model SiOCH: methylated a-SiO₂, 2.8 Si-CH₃ nm⁻², 1.4 OH nm⁻², reaction OH* + OctSH → C8H17S* + H2O (OctSH = 1-octanethiol), surface cell area 2.90 nm², p = 10 Pa by transition-state theory on ωB97M-V//r²SCAN+rVV10 (remark: r2SCAN+rVV10 missed its lab check on sticking probabilities; one patch of a glass that a learned potential made; the slab may have a lower form) → log₁₀ of the net reaction rate per surface site (s⁻¹) at 150 °C, side reactions ignored -12.8, log₁₀ of the net reaction rate per surface site (s⁻¹) at 250 °C, side reactions ignored -11.0, log₁₀ of the net reaction rate per surface site (s⁻¹) at 350 °C, side reactions ignored -9.8, log₁₀ of the net reaction rate per surface site (s⁻¹) at 450 °C, side reactions ignored -8.9